triclinic Be3SiO5 (P-1) by harmonic phonons in HSE06 (as a correction to r²SCAN's) -> lowest HSE06 optical phonon frequency at Γ (negative if imaginary) 141 cm⁻¹, HSE06 highest zone-center phonon frequency without the non-analytical correction 1116 cm⁻¹, phonon ω_min over cell-doubling q (HSE06, < 0 if imaginary) 64 cm⁻¹, largest imaginary phonon frequency (HSE06, given as negative, 0 if none) 0 cm⁻¹, maximum phonon frequency (HSE06) 1184 cm⁻¹, mean phonon wavenumber at the HSE06 level 601 cm⁻¹